An O atom (bonded to 1 In, 1 Ga and 2 Zn at 1.83 to 2.18 Å) in InGaZnO4 quenched into the amorphous state at 270 K ps⁻¹ (defect-free, melt-quenched sample 2) was studied in r2SCAN with semicore states (remark: such values missed their lab check; a learned potential made the glass), where its nuclear quadrupole coupling constant C_Q of ¹⁷O equals 2.88 MHz.